Computed values

| compound | space group | method | remark | average distance from the Y site to the atoms in its nearest-neighbour shell [Å] |
|---|---|---|---|---|
| Y5Pt4 | C2/m, #12 | DFT (r2SCAN) | doubtful: the result may have an error that comes from the set-up or the analysis | 2.994 |
| Bi2Y2Te3S3 | Pm, #6 | HSE06+D3 | - | 2.841 |